Computed values

* CH2C(CH)OH(ads) → CH2C(CH)O(ads) + H(ads) on the Ni(111) surface: RPBE//rev-vdW-DF2 (remark: not checked against measurements) ΔE_r (each adsorbed species calculated separately) 0.28 eV
* amorphous SiO2 with 4.1 OH per nm², reaction Ru(chd)(CO)3 → Ru(chd)(CO)2* + CO (Ru(chd)(CO)3 = tricarbonyl(1,3-cyclohexadiene)ruthenium) at a full inhibitor layer of (dimethylamino)trimethylsilane (bound by SiMe3(NMe2) + H* → SiC3H9* + C2H7N; 2.8 per nm²), less one molecule per cell,, 1.45 nm² cell: rev-vdW-DF2//r2SCAN+rVV10 (remark: not checked against measurements; a product has no bond to the surface, and might desorb; one patch of a glass that a learned potential made; the slab has a lower form) ΔE_rxn (separated reactants → adsorbed products) 1.01 eV, E(separated products) − E(separated reactants) 1.19 eV
* SiO* → O* + Si* on Al-terminated θ-CuAl2(001): r2SCAN+rVV10//rev-vdW-DF2 (remark: not checked against measurements) ΔE_r (each adsorbed species calculated separately) -1.39 eV
* amorphous TiO2 with 4.1 OH per nm², reaction [C2H3O2]* + Ru(tmm)(CO)3 → [C2H3O2]Ru(tmm)(CO)2* + CO (Ru(tmm)(CO)3 = tricarbonyl(trimethylenemethane)ruthenium) at a full inhibitor layer of acetic acid (bound by AcOH + OH* → C2H3O2* + H2O; 4.1 per nm²), 1.46 nm² cell: rev-vdW-DF2//r2SCAN+rVV10 (remark: not checked against measurements; one patch of a glass that a learned potential made) ΔE_rxn (separated reactants → adsorbed products) 0.84 eV, E(separated products) − E(separated reactants) 1.07 eV
* clean Si(001)-(2×1) with a single subsurface Ga dopant atom just under the site, reaction AsH3(g) → AsH2* + H* (dissociative adsorption) at the two atoms of one dimer (bare Si and bare Si), in-plane supercell area 2.36 nm²: r2SCAN+rVV10 (remark: not checked against measurements) product energy referenced to the separated reactants -2.46 eV
* clean W(110), reaction HfCl4 → HfCl3* + Cl* at a full inhibitor layer of thiophene (bound by thiophene → C4H4S*; 2.7 per nm²), in-plane cell area 1.48 nm²: r2SCAN+rVV10 (remark: not checked against measurements) ΔE_rxn (separated reactants → adsorbed products) -0.66 eV
* the reaction ZrCl4* + SiH3* → ZrCl3* + SiH3Cl* on Si-terminated ZrSi2(021) (axes c < a < b): rev-vdW-DF2 (remark: this method puts whole depositions too far uphill) ΔE_r (each adsorbed species calculated separately) 0.89 eV
* amorphous HfO2 with 6.7 OH/nm², reaction O-H* + Hf(NMe2)4 → O-Hf(NMe2)3* + HNMe2 (Hf(NMe2)4 = tetrakis(dimethylamido)hafnium) at a full inhibitor layer of chlorotrimethylsilane (bound by SiMe3Cl + H* → SiC3H9* + HCl; 2.5 per nm²), in-plane cell area 1.19 nm²: r2SCAN+rVV10 (remark: not checked against measurements; a surface atom is drawn up, over an unknown barrier; one patch of a glass that a learned potential made) ΔE_rxn (separated reactants → adsorbed products) -0.55 eV, E(separated products) − E(separated reactants) -0.04 eV
* reaction acac* + HI* → Hacac* + I* on Ru(0001), Hacac: acetylacetone (enol), acac: acetylacetonate: rev-vdW-DF2 (remark: not checked against measurements) ΔE_r (each adsorbed species calculated separately) -1.83 eV
* reaction CH3NC* + O* → CH2NC* + OH* on the Mo(111) surface: RPBE//rev-vdW-DF2 (remark: not checked against measurements) ΔE_r (each adsorbed species calculated separately) 0.46 eV
* surface decomposition of MoO(OH)Cl2* to MoO2Cl2* + H* on the Si termination of Mo5Si3(110): RPBE//rev-vdW-DF2 (remark: this method puts whole depositions too far uphill; a bond is so stretched that an adsorbate may be little more than its pieces) ΔE_r (each adsorbed species calculated separately) 0.45 eV
* Al(CH3CH(CH2)CH3)2* + TiCl4* → Al(CH3CH(CH2)CH3)2Cl* + TiCl3* on the Al-terminated Al3Ti(110) surface: r2SCAN+rVV10//rev-vdW-DF2 (remark: this method puts whole depositions too far uphill; may include the slab's own magnetism) ΔE_r (each adsorbed species calculated separately) 0.17 eV